Computed values

[HSEsol] beta-AgGaO2, +5.4% shear strain between [001] and [010]: computed electronic band gap = 1.68 eV [experiment: unstrained AgGaO2 (β, cristobalite structure, Pna21): band gap = 2.18 eV]
[PET-OMat-S (machine-learned potential)] Ba2NiAl (R3m): formation energy from the elements = -0.13 eV atom⁻¹